DFT results

r²SCAN+rVV10 predicts that BaGa$_2$Sb$_2$ (011) (space group Pnma) (terminated by Sb over Ga, from the bulk band edges) has an ionization potential of 3.8 eV. hybrid DFT (HSE06) gives indium gallium zinc oxide (11$\bar{2}$0) (space group R3m) (terminated by ZnInGaO$_4$ over ZnInGaO$_4$, from the bulk band edges) an ionization potential of 7.0 eV. DFT (r2SCAN) gives the (100) surface of SmSF (space group P4/nmm) (ending in half a plane of SmSF over SmSF, from the bulk band edges) (remark: 4f levels left out) an ionization potential of 5.7 eV. DFT (r2SCAN) predicts that the (100) surface of BaBeF4 (space group Pnma) (ending in Ba over F, from the bulk band edges) has an ionization potential of 7.2 eV.